Computed values

InO in I4/mmm, No. 139, -1% (001) biaxial strain | hybrid DFT (HSE06) | calculated band gap 1.79 eV
MgHg$_4$S$_5$ in R3m, No. 160 | mBEEF | calculated band gap 0.34 eV